Calculated properties

the reaction cyclo[C(CH3)(SiH2)CHCHCHCH]* → cyclo[C(CH3)(SiH)CHCHCHCH]* + H* on Sc/Si-terminated ScSi(010) (axes c < a < b) by RPBE//rev-vdW-DF2 => transition-state energy relative to the adsorbed reactant 0.63 eV
hydroxylated monoclinic HfO$_{2}$($\bar{1}$11) surface (2.3 terminal OH/nm², 2.3 bridging OH/nm²), surface Hf atom (bonded to 6 O, and to I of the adsorbate; 1.6 Å below the adsorbate-free surface's top heavy atom; one of 3 alike) beside intact adsorbed TiI4, surface coverage 0.76 nm⁻² by PBEsol ΔSCF on r2SCAN+rVV10 geometries (remark: its lab check passed, but had no case like this; its calibration, in a metal, may not carry over; a bond of the surface opens; less sure for a transition metal in a compound) => Hf 4f7/2 BE (vs. E$_{vac}$ of the adsorbate-free surface, one-point calibration to experiment) 21.10 eV
Ge-I, H–C defect pair (H$_{i}$–C$_{Ge}$), at the measured lattice, charge 0, spin 1/2, about C3v symmetry, nucleus: Ge with 4 Ge at 2.44 to 2.45 Å, 5.98 Å from the atom with the most spin, mean of 3 alike by DD-PBE0 on HSE06 geometries => Voronoi spin population of the atom 0.023 electrons
a free-standing (0001) film of 7 cation layers cut from wurtzite (P63mc) GaN, 2×2 cell, with 3 × (OH⁻ added on the positive face and H⁺ added on the negative face), doped with 1 Sc for Ga per 35 Å² cell, dopants in the outermost cation layer at the polarization's positive face by r2SCAN on r2SCAN+rVV10 geometries (remark: not checked against measurements) => solution energy (taking up rock-salt ScN and giving off wurtzite GaN) -0.826 eV per Sc
β-Ga2O3 (C2/m), Be on Ga's site, tetrahedral Ga site, charge +1, no free-carrier scattering, 1e20 defects/cm³, averaged over directions by HSE06 (partly with r2SCAN force constants) + T-matrix and Boltzmann transport (remark: the same calculation in r2SCAN missed its lab check on dopants that give free carriers; the defect's scattering is probably a little low) => lattice thermal conductivity κ$_{L}$ at 300 K including only the force-constant perturbation of the defect 12.8 W/(m·K)
outward diffusion of Si at the Rh(110) surface, 1.6 Si atoms/nm², from its most stable site 2.15 to 4.3 Å deep to that on the surface by BEEF-vdW on rescaled rev-vdW-DF2 geometries (remark: not checked against measurements; metastable, as a structure with a displaced host atom lies over 1 eV lower; a whole plane shifted sideways, so it may depend on the slab's size; the saddle leads to a state with a displaced host atom; not the effective barrier, as the route passes a lower minimum that would trap the atom) => transition-state energy relative to the initial state, excluding zero-point energy 0.33 eV
quartz (SiO$_{2}$) (P3$_{2}$21, No. 154), Ga–Al defect pair (Ga$_{Si}$–Al$_{Si}$), charge -1, spin 1/2, about C1 symmetry, nucleus: O with 1 Si at 1.58 Å and 1 Al at 1.71 Å, 2.71 Å from the atom with the most spin by HSE06 => p-projected spin magnetization within the atom's PAW sphere 0.031 electrons
α-Al$_{2}$O$_{3}$, N–Ga defect pair (N$_{O}$–Ga$_{Al}$), charge 0, spin 1/2, about C1 symmetry, nucleus: O with 4 Al at 1.87 to 2.02 Å, 2.66 Å from the atom with the most spin by HSE06 => ¹⁷O Fermi contact term -15.5 MHz, anisotropic part b of the ¹⁷O hyperfine interaction (A∥ = a$_{iso}$ + 2b) -7.47 MHz, ¹⁷O NQCC 2.41 MHz, electric field gradient asymmetry parameter 0.55, Voronoi spin population of the atom 0.043 electrons, s-orbital spin population in the atom's PAW sphere 0.002 electrons
the first intermediate in the aqueous cleavage of the Si-N bond of Si(OSiH3)(NH2)2-NHSiH3 (a cluster model of silicon oxynitride) by HF with HCl, 3 further explicit waters, etchant at 1 mol/L, its parts already together, associative path; at this point: adduct by ωB97M-V/SMD//B3LYP-D4 => WBI of the Si–N bond to the leaving group 0.83, intrinsic atomic orbital partial charge on the central silicon atom 1.83 e, charge of the departing N atom in the intrinsic atomic orbital basis -1.17 e, WBI(Si–F, new bond) 0.49
first transition state encountered when aqueous F⁻ breaks the Hf-O bond of Hf(OH)$_{3}$-OHf(OH)$_{3}$ (a cluster representing HfO$_{2}$), 3 further explicit waters, etchant at 1 mol/L, a path on which the metal first binds the new group; at this point: Hf-F forms by ωB97M-V/SMD//B3LYP-D4 => WBI of the Hf–O bond to the leaving group 0.45
luzonite AlGa$_{3}$As$_{4}$ (P$\bar{4}$3m, No. 215), Cu interstitial (Cu$_{i}$), ordered phase of the alloy by r2SCAN with HSE06 band edges (remark: a lower state may be missing; the guest may have taken a host atom's site; less sure for a partly filled d or f shell) => transition level (+/−) above E$_{v}$ 1.48 eV, transition level (+/−) below E$_{c}$ 0.19 eV
2H-AlN, Zr–S defect pair (Zr$_{Al}$–S$_{N}$), charge +1, spin 1/2, about Cs symmetry, nucleus: Zr with 4 N at 2.04 to 2.42 Å and 1 S at 2.44 Å, part of the defect and with the most spin by r2SCAN on HSE06 geometries (remark: hardly checked against measurements for such a metal; much of the isotropic part may be the PAW potential's error; the isotropic part is numerically unsure by about 3 MHz; the orbital term is left out, and may be large; the isotropic part lacks core polarization; in a test radical the isotropic part was over 25% off the all-electron value) => isotropic hyperfine parameter a for zirconium-91 67.5 MHz
Al(CH3)3 adsorbed on Al-terminated γ-TiAl(110) precovered with 17.5 Al per nm², lateral cell area: 1.37 nm² by rev-vdW-DF2 (remark: an adsorbed state may be short-lived) => net Bader charge of the adsorbate -0.25 e, adsorption-induced work function change -0.12 eV, harmonic ν$_{max}$ of the adsorbate 3000 1/cm
amorphous mixed oxide of indium, gallium and zinc in the atomic proportions 1:3:6, O atom (neighbours Ga at 1.85 Å (which has 4 O), Zn at 1.89 Å (2 O), Zn at 1.90 Å (4 O); 3.25 Å from the defect) at an O vacancy with one H 4.0 Å away (charge 0; as H on metal; the missing O was bonded to 1 Ga and 3 Zn; the metals nearest to the vacant site are Zn at 1.6 Å, Zn at 1.7 Å, Zn at 1.8 Å, Zn at 3.5 Å and Zn at 3.5 Å) by r2SCAN (remark: not checked against measurements; a learned potential made the glass; this form is never the stable one in HSE06) => contact hyperfine parameter for O-17 -50.7 MHz, oxygen-17 principal hyperfine parameter A of smallest magnitude -41.7 MHz, intermediate-magnitude principal value of the ¹⁷O hyperfine tensor -42.3 MHz, ¹⁷O hyperfine coupling A$_{zz}$ (largest-magnitude principal value) -68.2 MHz
amorphous mixed oxide of indium, gallium and zinc in the atomic proportions 3:1:1, O atom (bonded to 3 In and 1 Ga; 2.88 Å from the defect) at an O vacancy holding one H (charge -1; as H on metal; the missing O was bonded to 2 In and 2 Zn; nearest metals Zn at 1.9 Å, In at 2.2 Å, In at 2.3 Å, Zn at 2.3 Å and Zn at 3.0 Å) by HSE06 on r2SCAN geometries (remark: such values missed their lab check; a learned potential made the glass; it may ionize in a larger cell; metals trap two of the electrons, and in HSE06 such forms are almost never as stable as charge +1) => C_Q(¹⁷O) -1.62 MHz
Zn$_{4}$SeS$_{3}$ (P$\bar{4}$3m, No. 215), Ba substituting for Zn (Ba$_{Zn}$), ordered phase of the alloy by DD-RSH-CAM (remark: a further charge may be stable) => most positive stable charge state 1 e, lowest stable charge state q 0.00 e
silicon (100)-(2×1) with a single fluorine on each dimer atom, etch step (*Si)SiF3 + Cl(g) → *Si• + SiClF3(g) (Cl• breaking the last Si-Si back bond; once the site has reacted with 2 F2), A = 1.18 nm² per surface cell by HSE06-D3(BJ)//r2SCAN+rVV10 with a CCSD(T) cluster correction (remark: not checked against measurements; its electronic state is in doubt) => E$_{des}$ of the gaseous product 0.41 eV
gaseous ScCp2(SH), name: bis(cyclopentadienyl)(sulfanyl)scandium by binary-encounter-Bethe (BEB) theory on G0W0 levels//ωB97X-D3(BJ) (remark: not checked against measurements) => total electron impact ionisation cross-section at 70 eV 32.5 Å², total electron impact ionisation cross-section at 100 eV 31.1 Å², total electron impact ionisation cross-section at 200 eV 24.2 Å², total electron impact ionisation cross-section at 500 eV 14.0 Å², total electron impact ionisation cross-section at 1000 eV 8.43 Å²
I-adsorbed InP(110) (θ = 5.4 I/nm², initially adsorbate-free surface), removal of one surface atom as InI(g), A = 1.47 nm² per surface cell by r2SCAN+rVV10 (remark: not checked against measurements; a rebuilt layer, which a real surface needn't reach; an upper bound) => energy of removal at the most favourable site found, using surface ligands where any are needed 2.59 eV
hydroxylated cubic bixbyite In$_{2}$O$_{3}$(111) (3.4 bridging OH/nm²), surface O atom (bonded to In, and to Si of the adsorbate; accepting an H bond from O; 0.6 Å above the adsorbate-free surface's top heavy atom) beside reacted SiMe3Cl (split into C3H9Si (on O) and Cl (on In)), surface coverage 0.56 nm⁻² by r2SCAN+rVV10 (remark: other products may be lower) => O-In bond distance 2.07 Å, oxygen–silicon bond distance to the adsorbate 1.64 Å, r(H···A) as hydrogen-bond acceptor from O–H 1.51 Å
surface step Ir(COD)* + O* → Ir* + cyclo[CH(O)CH$_{2}$CH$_{2}$CHCHCH$_{2}$CH$_{2}$CH]* on Ir(100), cod: 1,5-cyclooctadiene by r2SCAN+rVV10//rev-vdW-DF2 (remark: the same calculation in rev-vdW-DF2 missed its lab check; only an estimate, as no saddle converged) => ΔE‡ from the separately adsorbed reactants 2.53 eV
beta-Si$_{3}$N$_{4}$, Os substituting for Si (Os$_{Si}$), charge -1, spin 1/2, about Cs symmetry, nucleus: Si with 4 N at 1.66 to 1.75 Å, 3.09 Å from the atom with the most spin, mean of 2 alike by HSE06 (remark: the isotropic part lacks core polarization) => eigenvalue of A(²⁹Si) closest to zero -31.4 MHz, middle principal silicon-29 HFC value by magnitude -32.3 MHz, largest-magnitude principal value of the ²⁹Si hyperfine tensor -37.3 MHz
amorphous mixed oxide of indium, gallium and zinc in the atomic proportions 2:3:1, O atom (bonded to 2 In and 1 Ga; 3.81 Å from the defect) at an O vacancy holding two H (charge +2; as one H on metal and a hydroxyl; the missing O was bonded to 1 In and 2 Ga; nearest metals Ga at 1.8 Å, In at 2.2 Å, Ga at 2.5 Å, Ga at 3.4 Å and Ga at 3.8 Å) by LAK on r2SCAN geometries (remark: such values missed their lab check; a learned potential made the glass) => C_Q(¹⁷O) 2.95 MHz
the aqueous equilibrium [Co(H2O)6]³⁺ + Br⁻ ⇌ [CoBr(H2O)5]²⁺ + H2O by LC-ωPBE-D3(BJ)/SMD//B3LYP-D4 with no outer waters (remark: the same calculation in ωB97M-V/SMD missed its lab check; the method's mean absolute error on like measurements is 10.4 log units; a species may have a lower form) => log10 of the stability constant at 25 °C 12.8